DFT results

r2SCAN+rVV10 gives GeNbTe6 (Pm, No. 6) a compression modulus of 32 GPa.
r2SCAN+rVV10 predicts that Ag2TiTeO6 (R3, No. 146) has a compression modulus of 117 GPa.